{"formula": "adsorbate-free W (110) facet", "case": "surface W atom (bonded to 10 W, and to 2 C of the adsorbate; 0.1 Å above the adsorbate-free surface's top heavy atom) beside intact adsorbed Mo(C6H6)2, surface coverage 0.88 nm⁻²", "xc": "RPBE ΔSCF on r2SCAN+rVV10 geometries", "remark": "its lab check passed, but had no case like this; partly dissociated, with a bond stretched by over 18%", "core-level W 4f7/2 binding energy (from the Fermi level, calibrated to one measured line) [eV]": 31.13, "core-level W 4f7/2 binding-energy shift (relative to the substrate's own line) [eV]": -0.26}